Task: estimate the ωB97M-V//PBE0-D3(BJ) result for the gas-phase reaction NbCl4(NHMe) → NbCl4 + NHMe (remark: not checked against measurements).
Answer: bond dissociation enthalpy, ΔH_298 245.1 kJ mol⁻¹, ΔG_rxn at 298 K and 1 bar 193 kJ mol⁻¹, ΔG_rxn at 500 K and 1 bar 157 kJ mol⁻¹ and ΔG_rxn at 700 K and 1 bar 122 kJ mol⁻¹

Q: What does optB88-vdW//r2SCAN+rVV10 give for the reaction O-[C3H9Si]* + MoO2Cl2 → O-MoOCl2(O[C3H9Si])* at a full inhibitor layer of (dimethylamino)trimethylsilane (bound by SiMe3(NMe2) + H* → SiC3H9* + C2H7N; 2.0 per nm²), less one molecule per cell, on β-Si3N4(0001) with 6.0 OH and 6.0 NH per nm² (1.50 nm² cell) (remark: not checked against measurements; an unconfirmed saddle; the slab has a lower form)?
A: The ΔE‡ relative to the separated reactants is 1.79 eV and the activation barrier relative to the adsorbed state is 2.56 eV.

Q: What does DFT-HSE06 give for β-LiSn (relaxed using the r2SCAN functional)?
A: The resistivity–mean free path product for transport along a, constant-λ approximation is 19.9 ×10⁻¹⁶ Ω m², the ρλ along the c axis at constant λ is 20.5 ×10⁻¹⁶ Ω m² and the constant-mean-free-path ρλ (harmonic mean over the three principal axes) is 20.1 ×10⁻¹⁶ Ω m².

Q: What does rev-vdW-DF2//r2SCAN+rVV10 give for the removal of one surface atom as MgBr2(g) on MgO(100) slab with 2.8 HBr per nm² adsorbed on its originally bare surface (periodic surface cell, 1.41 nm² in area) (remark: not checked against measurements; a rebuilt layer, which a real surface needn't reach; an upper bound)?
A: The removal energy at the easiest site found, with any ligands taken from the surface is 2.90 eV.

Q: What does DFT-r2SCAN give for an O atom (bonded to 2 In, 1 Ga and 1 Zn; 3.95 Å from the defect) at an O vacancy (charge 0; the missing O was bonded to 1 In, 1 Ga and 2 Zn; nearest metals In at 1.9 Å, Zn at 2.0 Å, Zn at 2.2 Å, Ga at 2.3 Å and Zn at 3.6 Å) in low-density amorphous structure of InGaZnO4 at 5.53 grams per cubic centimetre (remark: not checked against measurements; a learned potential made the glass; with the core hole its sign may differ)?
A: The initial-state O 1s core-level binding energy shift relative to the O average in the defect-free film is -0.05 eV and the O 1s BE shift (initial state only, same atom, defective minus pristine) is -0.19 eV.

Q: What does transition-state theory on optB88-vdW//r2SCAN+rVV10 give for the reaction HfCp(NMe2)3 → C11H22HfN3* + H* (by C-H scission; HfCp(NMe2)3 = (cyclopentadienyl)tris(dimethylamido)hafnium) at a full inhibitor layer of aniline (bound by aniline → C6H6N* + ½ H2; 2.0 per nm²), less one molecule per cell, on W(110) (clean surface) (supercell area 1.48 nm², p_gas = 10 Pa) (remark: not checked against measurements; an unconfirmed saddle; with estimated vibrations)?
A: The log10 of the net turnover frequency in s⁻¹ at 150 °C, neglecting competing reactions is 4.0, the log10 of the net turnover frequency in s⁻¹ at 250 °C, neglecting competing reactions is 4.1 and the log10 of the net turnover frequency in s⁻¹ at 350 °C, neglecting competing reactions is 3.5.

Task: estimate the r2SCAN+rVV10 result for RuCp2 adsorbed on bare NiAl(110) (intact molecule, surface coverage 1.08 nm^-2).
Answer: surface distortion energy 0.00 eV, adsorbate deformation energy 0.02 eV, adsorbate-surface interaction energy relative to the deformed fragments -0.62 eV and ΔE_c,nl on adsorption (nonlocal dispersion term) -0.45 eV

Q: What does rev-vdW-DF2 give for Pt(CH2)(CH3)2Cp adsorbed on Si-terminated PtSi(011) (axes b < a < c)?
A: The shortest Pt–Si bond length between adsorbate and surface is 2.48 Å, the shortest C–Si bond length between adsorbate and surface is 1.90 Å, the longest Pt–C bond in the adsorbed species is 2.46 Å and the max. C-C bond length (adsorbate) is 1.51 Å.

Task: estimate the RPBE ΔSCF on r2SCAN+rVV10 geometries result for an N atom (in C2CoNO3; bonded to O and Co, and to Ru of the surface) of reacted Co(CO)3(NO) (split into C2CoNO3 (on Al and Ru) and CO (on Ru)) on bare RuAl(110) (coverage 1.00 per nm²) (remark: its lab check passed, but had no case like this; other products may be lower).
Answer: N 1s XPS peak position on a Fermi-referenced binding-energy scale calibrated with one measured line 399.94 eV

Q: What does r2SCAN+rVV10 give for wurtzite AlN with Sc on 8.33% of the cation sites ((0001) film at -1% biaxial strain, one quasi-random Al44Sc4N48 cell, uniform polarization reversal through the layered hexagonal structure) (remark: this method missed its lab check; real films switch at far lower fields)?
A: The intrinsic E_c from the steepest slope of the path (forward) is 39.5 MV/cm and the intrinsic coercive field from max. dE/dP along the path, backward switching is 39.6 MV/cm.

Q: What does scalar-relativistic r2SCAN give for a pair of neutral Mg and V atoms in vacuum (most stable electronic state found, E = 0 for the dissociated atoms) (remark: not checked against measurements; r2SCAN's free V atom has a configuration that isn't the lowest in CCSD(T))?
A: The interaction potential at an internuclear distance of 0.8 Å is 148.3 eV, the interaction potential at an internuclear distance of 0.9 Å is 99.64 eV, the interaction potential at an internuclear distance of 1 Å is 64.93 eV, the interaction potential at an internuclear distance of 1.1 Å is 42.10 eV, the interaction potential at an internuclear distance of 1.2 Å is 27.72 eV and the interaction potential at an internuclear distance of 1.3 Å is 18.67 eV.

Q: What does HSE06 on r2SCAN geometries give for an O atom (bonded to 1 In, 2 Ga and 1 Zn at 1.88 to 2.29 Å) in amorphous In-Ga-Zn oxide (In:Ga:Zn = 2:2:1) (defect-free, quenched sample 7) (remark: such values missed their lab check; a learned potential made the glass)?
A: The nuclear quadrupole coupling constant C_Q of ¹⁷O is -2.97 MHz.